First-principles data

Compound & Space group & System & Functional & Result \\
\hline
monoclinic Zn$_{2}$K$_{3}$RbAs$_{2}$H$_{2}$ & Pm & ε_[001] = -3.6%, uniaxial & r2SCAN & longest distance from As to its first shell of neighbours 2.416 Å; mean transverse strain 0.766 % \\
orthorhombic BAlAs$_{2}$ & Pmm2 & +3% (001) biaxial strain & HSE06 & longest distance from As to its first shell of neighbours 2.455 Å; strain normal to the (001) plane -2.317 % \\